BaAsSe2F (space group P-1)
functional: r2SCAN+rVV10
single-crystal elastic constant C24: 0.9 GPa
single-crystal elastic constant C25: 2.1 GPa
single-crystal elastic constant C26: 0.0 GPa
single-crystal elastic constant C34: 0.5 GPa
single-crystal elastic constant C35: 8.3 GPa
single-crystal elastic constant C36: 0.1 GPa

CoNi3F8 (space group C222, No. 21)
functional: HSE06
calculated bandgap energy: 5.01 eV

RhGdSr3O6 (space group R-3c, No. 167)
functional: r2SCAN
ΘCW: -0.31 K

GaTi6C4 (space group Cmcm, No. 63)
functional: r2SCAN
bulk modulus B0: 197 GPa

Rb3TiBr6 (space group P21/c)
functional: r2SCAN+U+rVV10 shifted to the HSE06 gap
refractive index n (λ → ∞): 1.75
optical dielectric constant: 3.05
n at 589 nm: 1.79
long-wavelength refractive-index anisotropy: 0.012
double refraction for 589 nm light: 0.015
Abbe number: 20

Ga2BaAs2 (space group P2/m, No. 10)
functional: r2SCAN+rVV10
electron effective mass m*: 0.31 m₀

NbLa2N3 (space group C2/c, No. 15)
functional: r2SCAN
plasma frequency: 1.59 eV
rms band velocity at the Fermi level: 2.86 ×10⁵ m/s
product of resistivity and mean free path: 61.3 ×10⁻¹⁶ Ω m²
ωp,min: 0.97 eV
largest intraband plasma frequency: 1.92 eV
ρ0λ along the best axis: 43.4 ×10⁻¹⁶ Ω m²

EuCo2As2O8 (space group R-3, No. 148)
functional: r2SCAN+U
⟨q_Bader⟩(Eu): 1.71 e
⟨q_Bader⟩(Co): 1.44 e
⟨q_Bader⟩(As): 2.76 e
⟨q_Bader⟩(O): -1.26 e